Simulation summary

ferroelectric lithium tantalate, V_O^0 defect, 40-atom supercell, referenced to the pure elements | MACE-MPA-0 (machine-learned potential) | formation energy E_f 6.30 eV
AlNaSSe(11-20) slab (space group R3m), slab thickness = 5.4 Å | PBE0@PBE | IP 5.59 eV